Calculated properties

monoclinic TlCu3O2 (P2, monoclinic) | DFT (r2SCAN) | V/N 16.1 Å³ per atom
trigonal MoTiSiC3 (P3m1, trigonal) | vdW-DF2 | density of electronic states g(E) within roughly 0.2 eV on either side of the Fermi level 0.524 states/eV per atom
hexagonal HfZrAsP (P-6m2, hexagonal) | DFT (r2SCAN) | ΔEf -1.43 eV/atom
PtZrF6 (R-3) | DFT (LDA) (remark: doubtful: it includes the strain energy of another functional's geometry) | ΔEf -2.61 eV/atom